DFT results

crystal & symmetry & case & theory & remark & result \\
\hline
InGaZnO4 (indium gallium zinc oxide) & #10 & Zn_Ga-Zn_Ga pair, Ga and Zn ordered in rows, charge +1, spin 3/2, about Cs symmetry, nucleus: Zn with 5 O at 1.96 to 2.07 Å, part of the defect, 2.0 Å from the atom with the most spin & PBEsol on HSE06 geometries & a mean over unlike nuclei or directions & eQV_zz/h (⁶⁷Zn) 3.33 MHz; local spin population from Voronoi analysis 0.089 electrons \\
wurtzite ZnO & P63mc & In on Zn's site next to a vacancy of Zn, charge 0, spin 1/2, about C1 symmetry, nucleus: Zn with 4 O at 1.96 to 1.98 Å, 4.8 Å from the atom with the most spin & DFT-HSE06 & - & eQV_zz/h (⁶⁷Zn) -2.59 MHz; quadrupole asymmetry parameter 0.64; local spin population from Voronoi analysis 0.001 electrons; Np↑ − Np↓ in the atom's PAW sphere 0.001 electrons; d-orbital spin population in the atom's PAW sphere 0.001 electrons \\